{"formula": "Ge₂B₂O₅", "sg": "P1, triclinic", "xc": "DFT (r2SCAN)", "shortest B–O bond length [Å]": 1.36, "shortest Ge–O bond length [Å]": 1.88}